{"compound": "wurtzite gallium(III) nitride", "space_group": "P6₃mc", "system": "Zn(Ga)-v(N) complex, charge +1, spin 1/2, about Cs symmetry, nucleus: Ga with 4 N at 1.93 to 2.00 Å, 5.28 Å from the atom with the most spin, mean of 2 alike", "method": "DD-PBE0 on HSE06 geometries", "remark": "this charge is never the stable one; rough, as it's sensitive to the k-mesh; the isotropic part lacks core polarization", "⁶⁹Ga isotropic hyperfine coupling [MHz]": 20.5, "axial hyperfine coupling constant b of ⁶⁹Ga (with A∥ = a + 2b) [MHz]": 1.70}
{"compound": "4H-SiC/SiO₂ heterostructure formed on the polar faces", "system": "O atom (bonded to 2 Si at 1.60 to 1.76 Å with an angle of 116°; 2.9 Å from the defect's centre; 0.4 Å into the amorphous SiO2 from the interface at the C face (000-1) of 4H-SiC) at a Si vacancy (charge -1; spin moment 1 μB; 1.4 Å into the 4H-SiC from the interface at the C face (000-1) of 4H-SiC) in a stack", "method": "PBEsol ΔSCF on HSE06 geometries", "remark": "atoms' shifts narrowly missed their lab check; one small model of the interface; atoms move off their sites", "ΔE_B^initial(O 1s) vs. the same atom without the defect [eV]": -1.75, "contribution of final-state screening to the oxygen 1s XPS shift compared with the same atom without the defect [eV]": -0.07}